DFT results

With r2SCAN, we obtain for a Zn atom (bonded to 4 O; 3.02 Å from the defect) at interstitial H (charge +1; as a hydroxyl; nearest metals Zn at 2.4 Å, Zn at 2.4 Å, Zn at 2.5 Å, Zn at 2.9 Å and Zn at 2.9 Å) in a-InZnO (In:Zn = 1:3) (remark: not checked against measurements; a learned potential made the glass; without the cell's charged background, about 0.2 eV higher per unit of positive charge; with the core hole its sign may differ) an initial-state ΔBE(Zn 1s) vs. the Zn mean in the defect-free film of 0.43 eV and a defect-induced initial-state shift in the Zn 1s binding energy of the same atom of 0.09 eV.
Calculations on a Zn atom (neighbours O at 1.85, 1.89 and 1.90 Å; nearest metal Ga at 2.88 Å; 2.46 Å from the defect) at an O vacancy (charge +2; the missing O was bonded to 1 In, 1 Ga and 1 Zn; nearest metals In at 2.4 Å, Zn at 2.5 Å, Ga at 3.0 Å, Ga at 3.4 Å and Zn at 3.8 Å) in amorphous InGaZnO4 of low density (4.75 g/cm³) with r2SCAN (remark: not checked against measurements; a learned potential made the glass; includes a lasting rearrangement of the glass; without the cell's charged background, about 0.2 eV higher per unit of positive charge; with the core hole its sign may differ) yield an initial-state ΔBE(Zn 1s) vs. the Zn mean in the defect-free film of 0.10 eV and a defect-induced initial-state shift in the Zn 1s binding energy of the same atom of 0.62 eV.
With r2SCAN, we obtain for a Zn atom (bonded to 4 O; 3.53 Å from the defect) at interstitial H (charge +1; as a hydroxyl; nearest metals Zn at 2.5 Å, Zn at 2.5 Å, In at 2.6 Å, Zn at 2.7 Å and In at 2.7 Å) in amorphous In-Ga-Zn oxide (In:Ga:Zn = 1:1:4) (remark: not checked against measurements; a learned potential made the glass; includes a lasting rearrangement of the glass; without the cell's charged background, about 0.2 eV higher per unit of positive charge; with the core hole its sign may differ) an initial-state ΔBE(Zn 1s) vs. the Zn mean in the defect-free film of 0.12 eV and a defect-induced initial-state shift in the Zn 1s binding energy of the same atom of 0.01 eV.
With r2SCAN, we obtain for a Zn atom (bonded to 4 O; 3.25 Å from the defect) at interstitial H (charge +1; as a hydroxyl; nearest metals Ga at 2.3 Å, Zn at 2.5 Å, In at 2.6 Å, In at 2.9 Å and Ga at 2.9 Å) in In-Ga-Zn oxide (amorphous, 1:3:6 metal atomic ratio) (remark: not checked against measurements; a learned potential made the glass; without the cell's charged background, about 0.2 eV higher per unit of positive charge; with the core hole its sign may differ) an initial-state ΔBE(Zn 1s) vs. the Zn mean in the defect-free film of 0.46 eV and a defect-induced initial-state shift in the Zn 1s binding energy of the same atom of 0.23 eV.